First-principles data

low-density a-InGaZnO4 model with ρ = 5.53 g·cm⁻³, O atom (bonded to 2 In and 2 Zn; 2.51 Å from the defect) at interstitial H (charge -1; as H on metal; nearest metals Zn at 1.7 Å, In at 1.9 Å, Zn at 3.0 Å, Ga at 3.3 Å and Ga at 3.5 Å) by HSE06 on r2SCAN geometries (remark: such values missed their lab check; a learned potential made the glass; usually not the lowest form at this charge) -> ¹⁷O quadrupole coupling C_Q (eQV_zz/h) -2.37 MHz